First-principles data

Crystal  Space group  Functional  G [GPa]  Young's modulus of elasticity [GPa]
chalcopyrite N2NaP  -  r²SCAN  93  229
BaSnP  P4/nmm  r²SCAN  14  38